DFT (PBE) run on NaYF4 (R-3m), +1% uniaxial strain along [0001] finished: total energy per atom referenced to zero strain = 0.096 meV/atom, uniaxial stress (tension positive) = 0.527 GPa